Simulation summary

Q: What does r2SCAN give for indium tellurate in P4<sub>2</sub>/mnm, no. 136 (partner: Ag(001))?
A: The work of adhesion to Ag(001) by r2SCAN is 0.90 J/m², the wetting ratio with Ag(001) by r2SCAN is 0.45 and the energy of the interface with Ag(001) by r2SCAN is 1.36 J/m².

Task: estimate the r2SCAN result for Zn2InSbO6 in R3 (partner: Ag(001)).
Answer: work of adhesion to Ag(001) by r2SCAN 1.00 J/m² and wetting ratio with Ag(001) by r2SCAN 0.50